r²SCAN+rVV10 predicts that ZrO2 + 6.25 at.% Sr (cation basis), orthorhombic Pbca, antipolar, with 3.12% of O sites empty to balance the dopant charge (in-plane lattice fixed to the polar phase's (001) plane at 0% biaxial strain, most stable orientation of this phase, one Zr30Sr2O62 special quasirandom structure) (remark: not checked against measurements) has a shortest edge length of the pseudo-cubic unit cell of 5.067 Å, an intermediate edge length of the pseudocubic cell of 5.149 Å and a long-axis lattice parameter of the pseudocubic cell of 5.293 Å. r²SCAN+rVV10 predicts that HfO2 + 18.8 at.% Eu (cation basis), orthorhombic Pbca, antipolar, with 4.69% of O sites empty to balance the dopant charge (relaxed lattice parameters and positions (zero stress), one Hf26Eu6O61 SQS, no configurational averaging) (remark: not checked against measurements; a more distorted form of the stress-free antipolar phase is lower) has a shortest edge length of the pseudo-cubic unit cell of 5.103 Å, an intermediate edge length of the pseudocubic cell of 5.141 Å and a long-axis lattice parameter of the pseudocubic cell of 5.239 Å. GGA-PBEsol predicts that monoclinic (P21/c) ZrO2 with Eu on 6.25% of the cation sites and compensating vacancies on 1.56% of the O sites (stress-free, one quasi-random Zr30Eu2O63 cell) (remark: not checked against measurements) has a shortest edge length of the pseudo-cubic unit cell of 5.170 Å, an intermediate edge length of the pseudocubic cell of 5.219 Å and a long-axis lattice parameter of the pseudocubic cell of 5.330 Å. r2SCAN meta-GGA gives yttrium and molybdenum co-doped ZrO2, monoclinic P21/c polymorph, 6.25% and 3.12% of cation sites respectively (relaxed lattice parameters and positions (zero stress), one Zr29Y2MoO64 SQS, no configurational averaging) (remark: not checked against measurements) a shortest edge length of the pseudo-cubic unit cell of 5.164 Å, an intermediate edge length of the pseudocubic cell of 5.233 Å and a long-axis lattice parameter of the pseudocubic cell of 5.344 Å. r²SCAN+rVV10 gives HfO2 + 6.25 at.% Ba (cation basis), orthorhombic Pbca, antipolar, with 3.12% of O sites empty to balance the dopant charge (in-plane lattice fixed to the polar phase's (111) plane at +2% biaxial strain, most stable orientation of this phase, one Hf30Ba2O62 special quasirandom structure) (remark: not checked against measurements) a shortest edge length of the pseudo-cubic unit cell of 5.034 Å, an intermediate edge length of the pseudocubic cell of 5.154 Å and a long-axis lattice parameter of the pseudocubic cell of 5.315 Å. r²SCAN+rVV10 predicts that Mg-doped m-Hf0.75Zr0.25O2 (P21/c), 6.25 cat% Mg, with 3.12% compensating O vacancies (relaxed lattice parameters and positions (zero stress), one Hf23Zr7Mg2O62 SQS, no configurational averaging) (remark: not checked against measurements) has a shortest edge length of the pseudo-cubic unit cell of 5.114 Å, an intermediate edge length of the pseudocubic cell of 5.152 Å and a long-axis lattice parameter of the pseudocubic cell of 5.283 Å. HSE06 hybrid DFT gives monoclinic (P21/c) HfO2 with Y on 6.25% of the cation sites and W on 3.12% of the cation sites (stress-free, one quasi-random Hf29Y2WO64 cell) (remark: not checked against measurements) a shortest edge length of the pseudo-cubic unit cell of 5.141 Å, an intermediate edge length of the pseudocubic cell of 5.183 Å and a long-axis lattice parameter of the pseudocubic cell of 5.318 Å. DFT-LDA predicts that silicon and titanium co-doped ZrO2, monoclinic P21/c polymorph, 3.12% and 3.12% of cation sites respectively (relaxed lattice parameters and positions (zero stress), one Zr30SiTiO64 SQS, no configurational averaging) (remark: not checked against measurements) has a shortest edge length of the pseudo-cubic unit cell of 5.091 Å, an intermediate edge length of the pseudocubic cell of 5.142 Å and a long-axis lattice parameter of the pseudocubic cell of 5.261 Å. r2SCAN meta-GGA predicts that P42/nmc tetragonal Hf0.5Zr0.5O2 containing 3.12% calcium and 6.25% tantalum on the metal sites (relaxed lattice parameters and positions (zero stress), one Zr15Hf14Ta2CaO64 SQS, no configurational averaging) (remark: not checked against measurements; the tetragonal cell is distorted, and is tetragonal only on average) has a shortest edge length of the pseudo-cubic unit cell of 5.098 Å, an intermediate edge length of the pseudocubic cell of 5.101 Å and a long-axis lattice parameter of the pseudocubic cell of 5.185 Å. DFT-LDA gives antipolar orthorhombic (Pbca) HfO2 with S on 3.12% of the anion sites (Hf32O62S2 periodic cell, no epitaxial constraint, relaxed lattice) (remark: not checked against measurements) a shortest edge length of the pseudo-cubic unit cell of 4.974 Å, an intermediate edge length of the pseudocubic cell of 5.024 Å and a long-axis lattice parameter of the pseudocubic cell of 5.217 Å. r²SCAN+rVV10 predicts that Al-doped m-ZrO2 (P21/c, 12.5% cation substitution, 3.12% of O sites vacant for charge compensation, dopants filling successive cation planes normal to the polar-phase c axis) (Zr28Al4O62 periodic cell, no epitaxial constraint, relaxed lattice) (remark: not checked against measurements; the monoclinic phase is strongly distorted) has a shortest edge length of the pseudo-cubic unit cell of 5.098 Å, an intermediate edge length of the pseudocubic cell of 5.141 Å and a long-axis lattice parameter of the pseudocubic cell of 5.332 Å. r²SCAN+rVV10 predicts that (Sc,P)-codoped HfO2 in the non-polar Pbcn phase, with Sc on 9.38% and P on 9.38% of cation sites (relaxed lattice parameters and positions (zero stress), one Hf26Sc3P3O64 SQS, no configurational averaging) (remark: not checked against measurements) has a shortest edge length of the pseudo-cubic unit cell of 4.857 Å, an intermediate edge length of the pseudocubic cell of 5.093 Å and a long-axis lattice parameter of the pseudocubic cell of 5.554 Å.